Calculated properties

Calculations on orthorhombic calcium zirconium trioxide with DFT (PBEsol) yield a computed band gap of 4.00 eV.
With DFT (PBEsol), we obtain for a film with its surfaces parallel to the (10-10) planes of Y3RhGa3Sn2 (with a thickness of about 12 Å, orientation given in the ordered crystal's own axes) a computed band gap of 0.00 eV.
With DFT (LDA), we obtain for a (100)-oriented surface of CaPdGa2Ge [I4mm, no. 107] (film thickness 6.2 Å) a computed band gap of 0.00 eV.
With hybrid DFT (HSE06), we obtain for the (100) surface of Mo2RuNi [I4/mmm] (3.8 Å film) a computed band gap of 0.00 eV.
Calculations on a film with its surfaces parallel to the (11-20) planes of HgBiAs (thickness ≈ 8 Å, Zn substituted for the outermost Hg) with hybrid DFT (HSE06) yield a computed band gap of 0.44 eV.
With DFT (PBEsol), we obtain for AgAuCu4Ga2Te8 [Imm2, no. 44] a computed band gap of 0.00 eV.
Calculations on a (11-20)-oriented surface of Ti2SnO6 [P-31m, no. 162] (film thickness 10.0 Å) with hybrid DFT (HSE06) yield a computed band gap of 3.90 eV.
Calculations on NiAg8 [I4/mmm, no. 139] with hybrid DFT (HSE06) yield a computed band gap of 0.00 eV.
Calculations on cadmium selenate (CdSeO4) [Pmn21, no. 31] with HSE06@PBE yield a computed band gap of 4.06 eV.
Calculations on CsK2Sb [Fm-3m] with DFT (PBEsol) yield a computed band gap of 1.05 eV. Experiment gives it a band gap of 1.0 eV.
With HSEsol, we obtain for LiAuS2 [C2/m, no. 12] a computed band gap of 0.61 eV.
Calculations on a (11-20)-oriented surface of Sr6Pt2Au [P-31m, no. 162] (film thickness 3.7 Å) with hybrid DFT (HSE06) yield a computed band gap of 0.00 eV.